Computed values

Crystal; Symmetry; Case; Theory; Remark; Result; measured
Cu3Co; Pm-3m, no. 221; ↑↑ spin arrangement; DFT (PBEsol); -; "largest on-site spin moment 1.294 μB; DOS within ~0.4 eV of E_F 1.231 states/eV per atom; spin polarization near the Fermi level -68.51 %"; -
MnRaTeO6; P312, no. 149; under 6 GPa; HSE12s; -; largest on-site spin moment 3.043 μB; -
VNdO3; Pm-3m, no. 221; -; DFT (r2SCAN); doubtful; largest on-site spin moment 3.082 μB; -
perovskite FeTiO3; Pnma; -; M06-2X; not the ground state; largest on-site spin moment 3.717 μB; FeTiO3 (R-3): ordered moment 4 μB (for Fe, approximate, neutron diffraction)